{"compound": "NaPaOS2", "space_group": "Cmcm", "method": "r2SCAN meta-GGA", "electrons per atom (filled shells, S 3p)": 4.6, "band centre from the valence band top (filled shells, S 3p) [eV]": -2.23}
{"compound": "UAsSe4", "space_group": "P2/m, #10", "method": "r2SCAN+rVV10", "electrons per atom (filled shells, Se 4p)": 4.2, "band centre from the valence band top (filled shells, Se 4p) [eV]": -1.90}
{"compound": "La3ZnIn2", "space_group": "P-3m1, #164", "method": "r2SCAN meta-GGA", "electrons per atom (filled shells, In 5s)": 1.2, "band centre from the Fermi level (filled shells, In 5s) [eV]": -5.29, "electrons per atom (filled shells, In 5p)": 2.1, "band centre from the Fermi level (filled shells, In 5p) [eV]": -1.32}
{"compound": "LiPtBi2", "space_group": "P-3m1, #164", "method": "r2SCAN meta-GGA", "electrons per atom (filled shells, Pt 5d)": 9.1, "band centre from the Fermi level (filled shells, Pt 5d) [eV]": -3.58, "electrons per atom (filled shells, Bi 6s)": 1.8, "band centre from the Fermi level (filled shells, Bi 6s) [eV]": -11.15, "electrons per atom (filled shells, Bi 6p)": 3.4, "band centre from the Fermi level (filled shells, Bi 6p) [eV]": -2.98}
{"compound": "RbKAgH3", "space_group": "P2_1/m, #11", "method": "r2SCAN meta-GGA", "electrons per atom (filled shells, H 1s)": 1.5, "band centre from the valence band top (filled shells, H 1s) [eV]": -1.24}
{"compound": "Cu2Ti3Sb(PO4)6", "space_group": "R3", "method": "r2SCAN+U", "electrons per atom (filled shells, Sb 5p)": 1.1, "band centre from the valence band top (filled shells, Sb 5p) [eV]": -9.90, "electrons per atom (filled shells, P 3p)": 1.0, "band centre from the valence band top (filled shells, P 3p) [eV]": -7.96, "electrons per atom (filled shells, O 2p)": 5.0, "band centre from the valence band top (filled shells, O 2p) [eV]": -5.74}
{"compound": "ScCm2NbO7", "space_group": "Imma, #74", "method": "r2SCAN meta-GGA", "electrons per atom (filled shells, Nb 4d)": 2.5, "band centre from the valence band top (filled shells, Nb 4d) [eV]": -4.79, "electrons per atom (filled shells, O 2p)": 4.9, "band centre from the valence band top (filled shells, O 2p) [eV]": -3.05}
{"compound": "Ca2Pt4InSn3", "space_group": "P-4m2, #115", "method": "r2SCAN meta-GGA", "electrons per atom (filled shells, Sn 5s)": 1.5, "band centre from the Fermi level (filled shells, Sn 5s) [eV]": -7.93, "electrons per atom (filled shells, Sn 5p)": 2.9, "band centre from the Fermi level (filled shells, Sn 5p) [eV]": -3.48}
{"compound": "Y4IrTeSe2", "space_group": "P2/m, #10", "method": "r2SCAN+rVV10", "electrons per atom (filled shells, Y 4d)": 2.0, "band centre from the Fermi level (filled shells, Y 4d) [eV]": -3.16, "electrons per atom (filled shells, Ir 5d)": 8.1, "band centre from the Fermi level (filled shells, Ir 5d) [eV]": -2.63, "electrons per atom (filled shells, Te 5s)": 1.6, "band centre from the Fermi level (filled shells, Te 5s) [eV]": -12.62}
{"compound": "C7H6CuN5", "space_group": "P2_1, #4", "method": "r2SCAN+rVV10", "electrons per atom (filled shells, H 1s)": 0.6, "band centre from the valence band top (filled shells, H 1s) [eV]": -6.92}
{"compound": "TeSeBr", "space_group": "Cmcm, #63", "method": "r2SCAN+rVV10", "electrons per atom (filled shells, Te 5s)": 2.0, "band centre from the Fermi level (filled shells, Te 5s) [eV]": -11.39, "electrons per atom (filled shells, Te 5p)": 3.4, "electrons per atom (filled shells, Se 4p)": 4.3, "band centre from the Fermi level (filled shells, Se 4p) [eV]": -3.18, "electrons per atom (filled shells, Br 4p)": 5.3}
{"compound": "α-zirconium diiodide", "method": "r2SCAN+rVV10", "electrons per atom (filled shells, Zr 4d)": 3.2, "band centre from the valence band top (filled shells, Zr 4d) [eV]": -2.24, "electrons per atom (filled shells, I 5p)": 5.2, "band centre from the valence band top (filled shells, I 5p) [eV]": -4.18}
{"compound": "CaMnGa3", "space_group": "I-4m2", "method": "r2SCAN meta-GGA", "electrons per atom (filled shells, Mn 3d)": 5.5, "band centre from the Fermi level (filled shells, Mn 3d) [eV]": -3.20, "electrons per atom (filled shells, Ga 4s)": 1.1, "band centre from the Fermi level (filled shells, Ga 4s) [eV]": -6.97, "electrons per atom (filled shells, Ga 4p)": 2.6, "band centre from the Fermi level (filled shells, Ga 4p) [eV]": -3.03}
{"compound": "Sr2Pd3InSn4", "space_group": "P-4m2, #115", "method": "r2SCAN meta-GGA", "electrons per atom (filled shells, Sn 5s)": 1.5, "band centre from the Fermi level (filled shells, Sn 5s) [eV]": -7.49, "electrons per atom (filled shells, Sn 5p)": 3.0, "band centre from the Fermi level (filled shells, Sn 5p) [eV]": -2.74}
{"compound": "SrCuSbOSe2", "space_group": "P2_1/m, #11", "method": "r2SCAN meta-GGA", "electrons per atom (filled shells, Cu 3d)": 9.8, "band centre from the valence band top (filled shells, Cu 3d) [eV]": -1.73, "electrons per atom (filled shells, Sb 5s)": 1.7, "band centre from the valence band top (filled shells, Sb 5s) [eV]": -8.15, "electrons per atom (filled shells, Sb 5p)": 1.9, "band centre from the valence band top (filled shells, Sb 5p) [eV]": -4.23}
{"compound": "Mg4In4Ga", "space_group": "I4/mmm, #139", "method": "r2SCAN meta-GGA", "electrons per atom (filled shells, In 5s)": 1.4, "band centre from the Fermi level (filled shells, In 5s) [eV]": -5.18, "electrons per atom (filled shells, In 5p)": 2.5, "band centre from the Fermi level (filled shells, In 5p) [eV]": -3.23, "electrons per atom (filled shells, Ga 4s)": 1.5, "band centre from the Fermi level (filled shells, Ga 4s) [eV]": -5.65}